We ran LDA (VWN) on purple plague (AuAl2) (Fm-3m) and found that its density of states within about 0.2 eV of the Fermi level is 0.305 states/eV per atom and its mean Fermi velocity is 10.89 10⁵ m/s.

When PtCo2Cu2Al5 (C2/m) is calculated with LDA, the density of states within about 0.2 eV of the Fermi level is 0.383 states/eV per atom.